Relaxed structures from a DFT study of Ir(CH3NC(CH3)NCH2)(CO)2 adsorbed on Ir(111) precovered with 6.2 CN per nm²

They can include metastable forms and reference structures, such as a clean host or a free molecule. Learned potentials proposed many of the starting structures, and made any amorphous part.

A slab (C16H8Ir151N12O2), relaxed in rev-vdW-DF2 with the first 100 atoms held:
189
Lattice="13.643 0 0 -6.8215 11.8152 0 0 0 30" pbc="T T F"
Ir 1.364 0.788 6
Ir 4.093 0.788 6
Ir 6.821 0.788 6
Ir 9.55 0.788 6
Ir 12.279 0.788 6
Ir 0 3.151 6
Ir 2.729 3.151 6
Ir 5.457 3.151 6
Ir 8.186 3.151 6
Ir 10.914 3.151 6
Ir -1.364 5.514 6
Ir 1.364 5.514 6
Ir 4.093 5.514 6
Ir 6.822 5.514 6
Ir 9.55 5.514 6
Ir -2.729 7.877 6
Ir 0 7.877 6
Ir 2.729 7.877 6
Ir 5.457 7.877 6
Ir 8.186 7.877 6
Ir -4.093 10.24 6
Ir -1.364 10.24 6
Ir 1.364 10.24 6
Ir 4.093 10.24 6
Ir 6.822 10.24 6
Ir 0 0 8.228
Ir 2.729 0 8.228
Ir 5.457 0 8.228
Ir 8.186 0 8.228
Ir 10.914 0 8.228
Ir -1.364 2.363 8.228
Ir 1.364 2.363 8.228
Ir 4.093 2.363 8.228
Ir 6.822 2.363 8.228
Ir 9.55 2.363 8.228
Ir -2.729 4.726 8.228
Ir 0 4.726 8.228
Ir 2.729 4.726 8.228
Ir 5.457 4.726 8.228
Ir 8.186 4.726 8.228
Ir -4.093 7.089 8.228
Ir -1.364 7.089 8.228
Ir 1.364 7.089 8.228
Ir 4.093 7.089 8.228
Ir 6.821 7.089 8.228
Ir -5.457 9.452 8.228
Ir -2.729 9.452 8.228
Ir 0 9.452 8.228
Ir 2.729 9.452 8.228
Ir 5.457 9.452 8.228
Ir 0 1.575 10.456
Ir 2.729 1.575 10.456
Ir 5.457 1.575 10.456
Ir 8.186 1.575 10.456
Ir 10.914 1.575 10.456
Ir -1.364 3.938 10.456
Ir 1.364 3.938 10.456
Ir 4.093 3.938 10.456
Ir 6.822 3.938 10.456
Ir 9.55 3.938 10.456
Ir -2.729 6.301 10.456
Ir 0 6.301 10.456
Ir 2.729 6.301 10.456
Ir 5.457 6.301 10.456
Ir 8.186 6.301 10.456
Ir -4.093 8.665 10.456
Ir -1.364 8.665 10.456
Ir 1.364 8.665 10.456
Ir 4.093 8.665 10.456
Ir 6.821 8.665 10.456
Ir -5.457 11.027 10.456
Ir -2.729 11.027 10.456
Ir 0 11.027 10.456
Ir 2.729 11.027 10.456
Ir 5.457 11.027 10.456
Ir 1.364 0.788 12.684
Ir 4.093 0.788 12.684
Ir 6.821 0.788 12.684
Ir 9.55 0.788 12.684
Ir 12.279 0.788 12.684
Ir 0 3.151 12.684
Ir 2.729 3.151 12.684
Ir 5.457 3.151 12.684
Ir 8.186 3.151 12.684
Ir 10.914 3.151 12.684
Ir -1.364 5.514 12.684
Ir 1.364 5.514 12.684
Ir 4.093 5.514 12.684
Ir 6.822 5.514 12.684
Ir 9.55 5.514 12.684
Ir -2.729 7.877 12.684
Ir 0 7.877 12.684
Ir 2.729 7.877 12.684
Ir 5.457 7.877 12.684
Ir 8.186 7.877 12.684
Ir -4.093 10.24 12.684
Ir -1.364 10.24 12.684
Ir 1.364 10.24 12.684
Ir 4.093 10.24 12.684
Ir 6.822 10.24 12.684
Ir 0.007 0.015 14.89
Ir 10.927 -0.001 14.907
Ir 12.275 2.35 14.919
Ir 1.378 2.368 14.905
Ir 4.092 2.375 14.901
Ir 6.815 2.366 14.875
Ir 9.558 2.356 14.941
Ir -2.723 4.718 14.878
Ir 0.027 4.735 14.913
Ir 5.454 4.738 14.944
Ir 8.187 4.72 14.887
Ir -4.088 7.1 14.894
Ir -1.368 7.085 14.906
Ir 1.373 7.082 14.898
Ir 6.82 7.091 14.883
Ir -0.006 9.447 14.916
Ir 2.737 9.45 14.89
Ir 5.455 9.442 14.916
Ir 8.184 9.451 14.913
Ir -4.1 11.811 14.896
Ir -1.364 11.805 14.913
Ir 8.202 0.025 14.952
Ir 2.735 4.732 14.957
Ir 4.102 7.087 14.95
Ir -2.725 9.449 14.954
Ir 5.474 1.573 17.025
Ir -1.386 3.946 17.032
Ir 8.183 6.292 17.032
Ir 1.387 8.673 17.028
Ir 0.01 1.595 17.121
Ir 2.747 1.575 17.127
Ir 9.593 3.92 17.071
Ir 1.383 3.984 17.119
Ir 6.828 3.95 17.145
Ir -2.751 6.275 17.1
Ir -0.005 6.288 17.145
Ir 5.469 6.265 17.127
Ir 6.833 8.637 17.125
Ir -1.379 8.689 17.128
Ir -5.456 11.01 17.059
Ir -2.701 10.997 17.121
Ir -0.021 11.01 17.095
Ir 2.768 11.041 17.114
Ir 5.529 11.045 17.086
Ir 8.171 1.518 17.22
Ir 10.918 1.562 17.22
Ir 4.115 3.925 17.176
Ir 2.73 6.331 17.187
Ir -4.098 8.66 17.177
Ir 4.051 8.743 17.208
C 3.27 0.571 18.72
C 0.486 2.645 18.707
C -0.478 7.331 18.73
C 6.392 7.59 18.726
C 7.529 3.093 18.751
C 10.241 5.569 18.819
C 6.453 11.07 18.841
C 4.24 3.714 19.117
C 2.609 6.458 19.132
C -4.185 8.617 19.128
N 3.208 10.834 19.106
C 3.748 9.457 19.215
N 10.903 1.218 19.283
N -3.069 11.48 19.349
N 0.901 3.537 19.398
N 5.98 6.689 19.406
N -0.929 8.242 19.373
N 8.056 2.36 19.545
Ir 1.144 11.342 19.48
H 11.547 3.197 19.604
H 3.037 8.763 19.68
H 4.711 9.453 19.74
C 10.635 0.067 19.847
N 9.813 5.053 19.795
N 6.969 11.12 19.903
C 11.345 2.294 20.183
C 6.469 0.32 20.292
N 4.354 3.517 20.268
N 2.481 6.646 20.283
N -4.275 8.557 20.295
H 12.263 1.996 20.713
C 0.984 10.01 20.766
H 10.548 2.533 20.902
O 5.698 0.824 20.97
C 4.082 11.613 21.296
H 5.161 11.705 21.499
O 0.901 9.213 21.586
H 3.76 10.603 21.576
H 10.374 0.526 21.928

A slab (C16H8Ir151N12O2), relaxed in rev-vdW-DF2 with the first 100 atoms held:
189
Lattice="13.643 0 0 -6.8215 11.8152 0 0 0 30" pbc="T T F"
Ir 1.364 0.788 6
Ir 4.093 0.788 6
Ir 6.821 0.788 6
Ir 9.55 0.788 6
Ir 12.279 0.788 6
Ir 0 3.151 6
Ir 2.729 3.151 6
Ir 5.457 3.151 6
Ir 8.186 3.151 6
Ir 10.914 3.151 6
Ir -1.364 5.514 6
Ir 1.364 5.514 6
Ir 4.093 5.514 6
Ir 6.822 5.514 6
Ir 9.55 5.514 6
Ir -2.729 7.877 6
Ir 0 7.877 6
Ir 2.729 7.877 6
Ir 5.457 7.877 6
Ir 8.186 7.877 6
Ir -4.093 10.24 6
Ir -1.364 10.24 6
Ir 1.364 10.24 6
Ir 4.093 10.24 6
Ir 6.822 10.24 6
Ir 0 0 8.228
Ir 2.729 0 8.228
Ir 5.457 0 8.228
Ir 8.186 0 8.228
Ir 10.914 0 8.228
Ir -1.364 2.363 8.228
Ir 1.364 2.363 8.228
Ir 4.093 2.363 8.228
Ir 6.822 2.363 8.228
Ir 9.55 2.363 8.228
Ir -2.729 4.726 8.228
Ir 0 4.726 8.228
Ir 2.729 4.726 8.228
Ir 5.457 4.726 8.228
Ir 8.186 4.726 8.228
Ir -4.093 7.089 8.228
Ir -1.364 7.089 8.228
Ir 1.364 7.089 8.228
Ir 4.093 7.089 8.228
Ir 6.821 7.089 8.228
Ir -5.457 9.452 8.228
Ir -2.729 9.452 8.228
Ir 0 9.452 8.228
Ir 2.729 9.452 8.228
Ir 5.457 9.452 8.228
Ir 0 1.575 10.456
Ir 2.729 1.575 10.456
Ir 5.457 1.575 10.456
Ir 8.186 1.575 10.456
Ir 10.914 1.575 10.456
Ir -1.364 3.938 10.456
Ir 1.364 3.938 10.456
Ir 4.093 3.938 10.456
Ir 6.822 3.938 10.456
Ir 9.55 3.938 10.456
Ir -2.729 6.301 10.456
Ir 0 6.301 10.456
Ir 2.729 6.301 10.456
Ir 5.457 6.301 10.456
Ir 8.186 6.301 10.456
Ir -4.093 8.665 10.456
Ir -1.364 8.665 10.456
Ir 1.364 8.665 10.456
Ir 4.093 8.665 10.456
Ir 6.821 8.665 10.456
Ir -5.457 11.027 10.456
Ir -2.729 11.027 10.456
Ir 0 11.027 10.456
Ir 2.729 11.027 10.456
Ir 5.457 11.027 10.456
Ir 1.364 0.788 12.684
Ir 4.093 0.788 12.684
Ir 6.821 0.788 12.684
Ir 9.55 0.788 12.684
Ir 12.279 0.788 12.684
Ir 0 3.151 12.684
Ir 2.729 3.151 12.684
Ir 5.457 3.151 12.684
Ir 8.186 3.151 12.684
Ir 10.914 3.151 12.684
Ir -1.364 5.514 12.684
Ir 1.364 5.514 12.684
Ir 4.093 5.514 12.684
Ir 6.822 5.514 12.684
Ir 9.55 5.514 12.684
Ir -2.729 7.877 12.684
Ir 0 7.877 12.684
Ir 2.729 7.877 12.684
Ir 5.457 7.877 12.684
Ir 8.186 7.877 12.684
Ir -4.093 10.24 12.684
Ir -1.364 10.24 12.684
Ir 1.364 10.24 12.684
Ir 4.093 10.24 12.684
Ir 6.822 10.24 12.684
Ir 0.002 0.015 14.894
Ir 8.197 0.002 14.916
Ir 10.93 0 14.909
Ir 1.377 2.369 14.907
Ir 4.085 2.38 14.896
Ir 6.806 2.368 14.864
Ir 9.562 2.365 14.94
Ir 12.272 2.35 14.916
Ir -2.721 4.723 14.874
Ir 0.026 4.736 14.913
Ir 8.18 4.719 14.905
Ir -4.093 7.1 14.894
Ir -1.37 7.085 14.907
Ir 1.374 7.083 14.899
Ir 6.816 7.092 14.888
Ir 2.74 9.449 14.892
Ir 5.449 9.444 14.924
Ir -0.011 9.451 14.916
Ir 8.178 9.45 14.914
Ir -4.102 11.812 14.894
Ir -1.366 11.802 14.909
Ir 2.734 4.736 14.958
Ir 5.463 4.735 14.961
Ir 4.1 7.094 14.959
Ir -2.729 9.449 14.955
Ir 5.459 1.565 17.014
Ir -1.381 3.947 17.026
Ir 8.167 6.299 17.035
Ir 1.373 8.685 17.025
Ir -5.464 11.012 17.049
Ir 0.004 1.591 17.127
Ir 2.74 1.569 17.126
Ir 8.187 1.551 17.057
Ir 9.573 3.919 17.094
Ir 1.378 3.987 17.121
Ir -2.744 6.302 17.106
Ir -0.004 6.29 17.147
Ir 5.466 6.265 17.139
Ir -1.384 8.695 17.126
Ir 6.82 8.653 17.134
Ir -2.699 10.996 17.119
Ir 0.008 11.031 17.131
Ir 5.522 11.046 17.117
Ir 2.728 11.064 17.081
Ir 10.913 1.57 17.212
Ir 4.106 3.927 17.185
Ir 6.818 3.932 17.226
Ir 2.726 6.339 17.187
Ir -4.112 8.668 17.179
Ir 4.014 8.782 17.249
C 3.3 0.579 18.718
C 0.52 2.625 18.709
C 7.351 2.806 18.738
C 10.19 5.448 18.721
C -0.495 7.326 18.727
C 6.324 7.635 18.734
C 6.281 11.059 18.936
C 4.259 3.658 19.119
C 2.643 6.456 19.136
C -4.189 8.579 19.13
N 2.95 10.97 19.127
C 3.474 9.572 19.223
N 10.853 1.263 19.278
N 7.802 1.796 19.258
N 0.944 3.518 19.395
N 9.657 4.652 19.44
N 5.923 6.725 19.412
N -0.972 8.233 19.359
N -3.015 11.507 19.355
H 11.691 3.169 19.599
H 2.727 8.875 19.618
C 10.479 0.145 19.848
H 4.403 9.53 19.805
Ir 0.898 11.599 19.875
N 6.743 11.096 20.02
C 11.429 2.279 20.173
N 4.432 3.388 20.247
N 2.542 6.623 20.293
N -4.263 8.47 20.295
H 12.335 1.883 20.656
C 6.196 0.285 20.836
C 0.819 9.96 20.757
H 10.694 2.579 20.935
C 3.903 11.688 21.304
O 0.814 9.06 21.467
H 4.987 11.689 21.503
O 5.386 0.59 21.583
H 3.496 10.714 21.596
H 10.263 0.651 21.93

A slab (C16H8Ir151N12O2), relaxed in rev-vdW-DF2 with the first 100 atoms held:
189
Lattice="13.643 0 0 -6.8215 11.8152 0 0 0 30" pbc="T T F"
Ir 1.364 0.788 6
Ir 4.093 0.788 6
Ir 6.821 0.788 6
Ir 9.55 0.788 6
Ir 12.279 0.788 6
Ir 0 3.151 6
Ir 2.729 3.151 6
Ir 5.457 3.151 6
Ir 8.186 3.151 6
Ir 10.914 3.151 6
Ir -1.364 5.514 6
Ir 1.364 5.514 6
Ir 4.093 5.514 6
Ir 6.822 5.514 6
Ir 9.55 5.514 6
Ir -2.729 7.877 6
Ir 0 7.877 6
Ir 2.729 7.877 6
Ir 5.457 7.877 6
Ir 8.186 7.877 6
Ir -4.093 10.24 6
Ir -1.364 10.24 6
Ir 1.364 10.24 6
Ir 4.093 10.24 6
Ir 6.822 10.24 6
Ir 0 0 8.228
Ir 2.729 0 8.228
Ir 5.457 0 8.228
Ir 8.186 0 8.228
Ir 10.914 0 8.228
Ir -1.364 2.363 8.228
Ir 1.364 2.363 8.228
Ir 4.093 2.363 8.228
Ir 6.822 2.363 8.228
Ir 9.55 2.363 8.228
Ir -2.729 4.726 8.228
Ir 0 4.726 8.228
Ir 2.729 4.726 8.228
Ir 5.457 4.726 8.228
Ir 8.186 4.726 8.228
Ir -4.093 7.089 8.228
Ir -1.364 7.089 8.228
Ir 1.364 7.089 8.228
Ir 4.093 7.089 8.228
Ir 6.821 7.089 8.228
Ir -5.457 9.452 8.228
Ir -2.729 9.452 8.228
Ir 0 9.452 8.228
Ir 2.729 9.452 8.228
Ir 5.457 9.452 8.228
Ir 0 1.575 10.456
Ir 2.729 1.575 10.456
Ir 5.457 1.575 10.456
Ir 8.186 1.575 10.456
Ir 10.914 1.575 10.456
Ir -1.364 3.938 10.456
Ir 1.364 3.938 10.456
Ir 4.093 3.938 10.456
Ir 6.822 3.938 10.456
Ir 9.55 3.938 10.456
Ir -2.729 6.301 10.456
Ir 0 6.301 10.456
Ir 2.729 6.301 10.456
Ir 5.457 6.301 10.456
Ir 8.186 6.301 10.456
Ir -4.093 8.665 10.456
Ir -1.364 8.665 10.456
Ir 1.364 8.665 10.456
Ir 4.093 8.665 10.456
Ir 6.821 8.665 10.456
Ir -5.457 11.027 10.456
Ir -2.729 11.027 10.456
Ir 0 11.027 10.456
Ir 2.729 11.027 10.456
Ir 5.457 11.027 10.456
Ir 1.364 0.788 12.684
Ir 4.093 0.788 12.684
Ir 6.821 0.788 12.684
Ir 9.55 0.788 12.684
Ir 12.279 0.788 12.684
Ir 0 3.151 12.684
Ir 2.729 3.151 12.684
Ir 5.457 3.151 12.684
Ir 8.186 3.151 12.684
Ir 10.914 3.151 12.684
Ir -1.364 5.514 12.684
Ir 1.364 5.514 12.684
Ir 4.093 5.514 12.684
Ir 6.822 5.514 12.684
Ir 9.55 5.514 12.684
Ir -2.729 7.877 12.684
Ir 0 7.877 12.684
Ir 2.729 7.877 12.684
Ir 5.457 7.877 12.684
Ir 8.186 7.877 12.684
Ir -4.093 10.24 12.684
Ir -1.364 10.24 12.684
Ir 1.364 10.24 12.684
Ir 4.093 10.24 12.684
Ir 6.822 10.24 12.684
Ir -0.002 0.011 14.897
Ir 8.197 0.001 14.913
Ir 12.27 2.348 14.919
Ir 1.374 2.367 14.909
Ir 4.085 2.377 14.893
Ir 6.806 2.367 14.864
Ir 9.561 2.365 14.941
Ir -2.719 4.723 14.876
Ir 0.026 4.733 14.915
Ir 8.181 4.718 14.905
Ir -4.092 7.099 14.894
Ir -1.368 7.084 14.907
Ir 1.37 7.076 14.913
Ir 6.813 7.089 14.892
Ir -0.001 9.449 14.904
Ir 2.742 9.444 14.901
Ir 5.445 9.441 14.929
Ir 8.174 9.447 14.914
Ir -2.743 9.455 14.922
Ir -4.106 11.812 14.889
Ir -1.367 11.802 14.905
Ir 4.107 11.811 14.912
Ir 2.73 4.733 14.96
Ir 5.462 4.733 14.96
Ir 4.093 7.091 14.963
Ir 5.459 1.559 17.011
Ir -1.381 3.94 17.026
Ir 8.167 6.296 17.037
Ir 1.327 8.66 17.046
Ir -5.461 11.004 17.047
Ir 8.181 1.546 17.059
Ir -0.002 1.586 17.131
Ir 2.743 1.556 17.116
Ir 9.572 3.92 17.093
Ir 1.388 3.963 17.128
Ir -2.722 6.327 17.116
Ir 5.466 6.263 17.138
Ir -1.363 8.666 17.062
Ir 6.824 8.652 17.137
Ir -2.697 10.976 17.113
Ir -0.005 11.008 17.125
Ir 5.519 11.04 17.123
Ir 2.722 11.059 17.076
Ir 10.909 1.564 17.211
Ir 4.106 3.922 17.181
Ir 6.818 3.924 17.224
Ir -0.022 6.316 17.174
Ir 2.719 6.332 17.187
Ir -4.098 8.667 17.182
Ir 4.002 8.777 17.251
C 3.308 0.572 18.711
C 0.567 2.57 18.724
C 7.353 2.802 18.741
C 10.141 5.467 18.694
C 6.352 7.62 18.735
C 6.242 11.05 18.956
C 4.284 3.638 19.111
C -0.374 6.145 19.094
C 2.75 6.459 19.137
C -4.088 8.591 19.134
N 2.919 10.974 19.124
C 3.447 9.58 19.225
N 10.831 1.266 19.275
N 7.807 1.803 19.277
N 1.072 3.431 19.394
N 9.601 4.649 19.387
N 5.965 6.697 19.402
N -3.002 11.508 19.353
H 11.688 3.173 19.588
H 2.706 8.879 19.624
C 10.443 0.155 19.847
H 4.378 9.544 19.805
Ir 0.829 11.577 19.799
N 6.685 11.081 20.047
C 11.408 2.288 20.166
N 4.482 3.355 20.232
N -0.694 5.975 20.21
N 2.76 6.637 20.297
N -4.085 8.5 20.304
C 0.534 9.835 20.385
H 12.305 1.889 20.663
C 6.156 0.283 20.8
O 0.297 8.801 20.818
H 10.668 2.604 20.916
C 3.825 11.71 21.31
H 4.904 11.703 21.538
O 5.386 0.607 21.58
H 3.397 10.744 21.599
H 10.179 0.686 21.915

A slab (C10Ir150N10), relaxed in rev-vdW-DF2 with the first 100 atoms held:
170
Lattice="13.643 0 0 -6.8215 11.8152 0 0 0 30" pbc="T T F"
Ir 1.364 0.788 6
Ir 4.093 0.788 6
Ir 6.821 0.788 6
Ir 9.55 0.788 6
Ir 12.279 0.788 6
Ir 0 3.151 6
Ir 2.729 3.151 6
Ir 5.457 3.151 6
Ir 8.186 3.151 6
Ir 10.914 3.151 6
Ir -1.364 5.514 6
Ir 1.364 5.514 6
Ir 4.093 5.514 6
Ir 6.822 5.514 6
Ir 9.55 5.514 6
Ir -2.729 7.877 6
Ir 0 7.877 6
Ir 2.729 7.877 6
Ir 5.457 7.877 6
Ir 8.186 7.877 6
Ir -4.093 10.24 6
Ir -1.364 10.24 6
Ir 1.364 10.24 6
Ir 4.093 10.24 6
Ir 6.822 10.24 6
Ir 0 0 8.228
Ir 2.729 0 8.228
Ir 5.457 0 8.228
Ir 8.186 0 8.228
Ir 10.914 0 8.228
Ir -1.364 2.363 8.228
Ir 1.364 2.363 8.228
Ir 4.093 2.363 8.228
Ir 6.822 2.363 8.228
Ir 9.55 2.363 8.228
Ir -2.729 4.726 8.228
Ir 0 4.726 8.228
Ir 2.729 4.726 8.228
Ir 5.457 4.726 8.228
Ir 8.186 4.726 8.228
Ir -4.093 7.089 8.228
Ir -1.364 7.089 8.228
Ir 1.364 7.089 8.228
Ir 4.093 7.089 8.228
Ir 6.821 7.089 8.228
Ir -5.457 9.452 8.228
Ir -2.729 9.452 8.228
Ir 0 9.452 8.228
Ir 2.729 9.452 8.228
Ir 5.457 9.452 8.228
Ir 0 1.575 10.456
Ir 2.729 1.575 10.456
Ir 5.457 1.575 10.456
Ir 8.186 1.575 10.456
Ir 10.914 1.575 10.456
Ir -1.364 3.938 10.456
Ir 1.364 3.938 10.456
Ir 4.093 3.938 10.456
Ir 6.822 3.938 10.456
Ir 9.55 3.938 10.456
Ir -2.729 6.301 10.456
Ir 0 6.301 10.456
Ir 2.729 6.301 10.456
Ir 5.457 6.301 10.456
Ir 8.186 6.301 10.456
Ir -4.093 8.665 10.456
Ir -1.364 8.665 10.456
Ir 1.364 8.665 10.456
Ir 4.093 8.665 10.456
Ir 6.821 8.665 10.456
Ir -5.457 11.027 10.456
Ir -2.729 11.027 10.456
Ir 0 11.027 10.456
Ir 2.729 11.027 10.456
Ir 5.457 11.027 10.456
Ir 1.364 0.788 12.684
Ir 4.093 0.788 12.684
Ir 6.821 0.788 12.684
Ir 9.55 0.788 12.684
Ir 12.279 0.788 12.684
Ir 0 3.151 12.684
Ir 2.729 3.151 12.684
Ir 5.457 3.151 12.684
Ir 8.186 3.151 12.684
Ir 10.914 3.151 12.684
Ir -1.364 5.514 12.684
Ir 1.364 5.514 12.684
Ir 4.093 5.514 12.684
Ir 6.822 5.514 12.684
Ir 9.55 5.514 12.684
Ir -2.729 7.877 12.684
Ir 0 7.877 12.684
Ir 2.729 7.877 12.684
Ir 5.457 7.877 12.684
Ir 8.186 7.877 12.684
Ir -4.093 10.24 12.684
Ir -1.364 10.24 12.684
Ir 1.364 10.24 12.684
Ir 4.093 10.24 12.684
Ir 6.822 10.24 12.684
Ir 0.001 0.01 14.911
Ir 5.441 -0.001 14.894
Ir 8.194 0.022 14.917
Ir 10.933 0.004 14.892
Ir -1.352 2.368 14.883
Ir 1.378 2.366 14.916
Ir 4.088 2.378 14.905
Ir 6.809 2.369 14.882
Ir 9.541 2.37 14.929
Ir -2.723 4.728 14.879
Ir 0.021 4.741 14.912
Ir 5.454 4.735 14.941
Ir 8.19 4.721 14.911
Ir -4.085 7.102 14.904
Ir -1.373 7.088 14.911
Ir 1.37 7.08 14.894
Ir 4.107 7.072 14.924
Ir 6.832 7.093 14.88
Ir -0.004 9.443 14.897
Ir 2.744 9.444 14.894
Ir -5.457 9.465 14.932
Ir 5.458 9.453 14.945
Ir -4.109 11.808 14.932
Ir 2.729 4.73 14.951
Ir -2.728 9.455 14.963
Ir 5.486 1.565 17.035
Ir -1.382 3.938 17.027
Ir 8.186 6.298 17.037
Ir 1.368 8.743 17.038
Ir -0.027 1.603 17.13
Ir 2.736 1.589 17.132
Ir 10.914 1.577 17.058
Ir 9.58 3.904 17.107
Ir 1.385 3.991 17.121
Ir -2.734 6.301 17.129
Ir 0 6.292 17.145
Ir 5.493 6.256 17.119
Ir 6.833 8.644 17.122
Ir -1.368 8.704 17.127
Ir 4.079 8.737 17.116
Ir -5.462 11.025 17.122
Ir -2.689 11 17.125
Ir 0.026 11.037 17.058
Ir 2.741 11.053 17.06
Ir 8.203 1.529 17.151
Ir 4.102 3.944 17.183
Ir 6.823 3.944 17.158
Ir 2.718 6.292 17.159
Ir -4.095 8.661 17.181
Ir 5.429 11.063 17.188
C 3.564 0.732 18.694
C 0.365 2.695 18.713
C 7.29 2.901 18.747
C 10.395 5.312 18.739
C -0.361 7.406 18.713
C 3.036 7.463 18.69
C 6.438 7.586 18.726
C 6.577 11.031 18.777
C 4.114 3.894 19.134
C -4.097 8.538 19.129
N 3.421 8.422 19.316
N -2.63 11.735 19.328
N 7.711 1.957 19.366
N 0.78 3.613 19.37
N 9.961 4.394 19.382
N 6.035 6.653 19.369
N -0.742 8.353 19.354
N -6.045 11.059 19.407
N 4.128 3.825 20.305
N -4.117 8.393 20.293
